DFT results

Formula	System	Functional	d(Zn–As) at the TS (bond formed) [Å]	d(C–In) at the TS (bond formed) [Å]	TS bond length of the Zn–C bond that is cleaved [Å]	Lower bound on the imaginary mode frequency at the first-order saddle point [cm-1]
clean InAs(110)	reaction Zn(CH3)2(g) → ZnCH3* + CH3* (dissociative adsorption; ZnCH3 goes to the As atom and CH3 to the In atom) at two bonded surface atoms (bare In and bare As), 1.57 nm² cell	r²SCAN+rVV10	2.34	2.21	2.91	27